DFT results

Na2AgCl3 (I4/mmm), (001) surface plane, 8.3 Å thin film; AM05; electron affinity (EA): 2.27 eV
In5P4Sb (Cm), (010) surface, 8.5 Å film; MS-B86bl; electron affinity (EA): 3.62 eV